Computed values

[AMSET without the carriers' screening of phonons (r2SCAN's bands fitted to HSE06's, with spin-orbit coupling)] Cd5TeS4 (space group I-4), temperature: 600, bands: hse06, carriers: electrons, doping: 19: μ_n at 600 K from AMSET = 103 cm² V⁻¹ s⁻¹, AMSET electron mobility along the second-best axis at 600 K = 104 cm² V⁻¹ s⁻¹, polar optical phonon (POP) fraction of intrinsic electron scattering at 600 K = 96 %, electron POP scattering rate at 600 K (undoped crystal) = 98.5 per ps, electron mobility at n = 10¹⁹ cm⁻³ and 600 K (AMSET) = 80 cm² V⁻¹ s⁻¹, electrical conductivity σ calculated with AMSET for 10¹⁹ cm⁻³ electron doping at 600 K = 127 S/cm